Calculated properties

r²SCAN predicts that a Zn atom (bonded to 4 O; 3.16 Å from the defect) at interstitial H (charge +1; as a hydroxyl; nearest metals Zn at 2.4 Å, Zn at 2.4 Å, Zn at 2.5 Å, Zn at 2.7 Å and In at 2.7 Å) in amorphous indium gallium zinc oxide with an atomic ratio of In:Ga:Zn = 1:1:4 (remark: not checked against measurements; a learned potential made the glass; without the cell's charged background, about 0.2 eV higher per unit of positive charge; with the core hole its sign may differ) has an initial-state ΔBE(Zn 1s) vs. the Zn mean in the defect-free film of -0.13 eV and a ΔE_B(Zn 1s, initial state) with respect to the same site in the defect-free cell of -0.16 eV.
LAK on r²SCAN geometries gives a Ga atom (bonded to 4 O; 2.50 Å from the defect) at interstitial H (charge +1; as a hydroxyl; nearest metals Ga at 2.4 Å, Ga at 2.4 Å, Ga at 2.5 Å, Ga at 2.5 Å and Ga at 2.6 Å) in non-crystalline Ga2O3 (remark: such values missed their lab check; a learned potential made the glass) a ⁷¹Ga quadrupole coupling C_Q (eQV_zz/h) of -15.2 MHz.
HSE06 on r²SCAN geometries gives an O atom (bonded to 3 In; 2.60 Å from the defect) at an O vacancy (charge +2; the missing O was bonded to 1 In and 2 Ga; nearest metals Ga at 2.1 Å, Ga at 2.2 Å, In at 2.8 Å, In at 3.4 Å and In at 3.5 Å) in amorphous indium gallium zinc oxide with an atomic ratio of In:Ga:Zn = 3:1:1 (remark: such values missed their lab check; a learned potential made the glass) a ¹⁷O quadrupole coupling constant (C_Q) of 5.19 MHz.
transition-state theory on ωB97M-V//r²SCAN+rVV10 gives the reaction O-H* + O-Co(iPr-amd)* → (O)2Co* + HiPr-amd (later ligand exchange; following O-H* + Co(iPr-amd)2 → O-Co(iPr-amd)* + HiPr-amd; the grafted Co is bonded to one O of the surface; iPr-amd = N,N'-diisopropylacetamidinato) on OH-terminated amorphous SiO2 (4.1 OH/nm²) (1.45 nm² supercell) (remark: r2SCAN+rVV10 missed its lab check on barriers; a spin crossing wasn't calculated; may be largely strain; one patch of a glass that a learned potential made; the products lie above the transition state; the reference surface isn't in its lowest form) a decadic logarithm of the kinetic constant in 1/s from the starting configuration of the reaction path at 100 °C of 12.0, a decadic logarithm of the kinetic constant in 1/s from the starting configuration of the reaction path at 200 °C of 12.1, a decadic logarithm of the kinetic constant in 1/s from the starting configuration of the reaction path at 300 °C of 12.1 and a decadic logarithm of the kinetic constant in 1/s from the starting configuration of the reaction path at 400 °C of 12.2.
binary-encounter-Bethe (BEB) theory on G0W0 levels//ωB97X-D3(BJ) gives gaseous AlH2(NiPr2) (name: (diisopropylamido)dihydridoaluminium) (remark: not checked against measurements) a total electron-impact ionization cross section at 70 eV of 24.0 Å², a total electron-impact ionization cross section at 100 eV of 23.1 Å², a total electron-impact ionization cross section at 200 eV of 17.9 Å², a total electron-impact ionization cross section at 500 eV of 10.4 Å² and a total electron-impact ionization cross section at 1000 eV of 6.23 Å².
r²SCAN with half a core hole predicts that an O atom (neighbours Zn at 1.96 Å (which has 5 O), Zn at 2.00 Å (4 O), In at 2.10 Å (5 O), In at 2.35 Å (6 O)) in amorphous In-Zn-O with In:Zn = 1:5 (non-defective cell, melt-quench realization 6, spectrum broadened by 1 eV, photon energies calibrated using the experimental ZnO peak) (remark: not checked against measurements; a learned potential made the glass) has an absolute height of the 1st of 3 peaks in the oxygen K-edge absorption spectrum of 0.94 Mb, a maximum cross-section σ_max of O K-edge absorption peak 2 of 3 of 0.76 Mb and an O K-edge absorption cross section at the 3rd of 3 peaks of 0.79 Mb.
r²SCAN gives decohesion at a (10-10) layer of silicon atoms substituting for aluminum in hexagonal AlN in P6_3mc (WZ phase, Si coverage of the plane 1.62 nm⁻² = 1 per 4 primitive surface cells, cell charge q = 0, interlayer distance at the cut 1.79 Å, both surfaces Al–N terminated) (remark: not checked against measurements) a rigid ΔW_sep per Si atom (doped minus pure crystal) of -2.90 eV, a theoretical cohesive strength for rigid-block separation of 41.1 GPa and a relative change in maximum cleavage stress compared with the pristine crystal of -7.7 %.
r²SCAN predicts that Ca on Ga's site next to interstitial Li in wurtzite GaN in P63mc (in its lowest form at each charge) (remark: not checked against measurements) has a lowest principal value of the force dipole tensor at defect charge q = 0 (positive when it dilates the crystal) of 16.4 eV, a P_2 (q = 0), elastic dipole tensor eigenvalue with P_1 ≤ P_2 ≤ P_3 (positive for expansion) of 20.5 eV and an elastic dipole tensor, max. principal value (q = 0, > 0 for expansion) of 21.5 eV.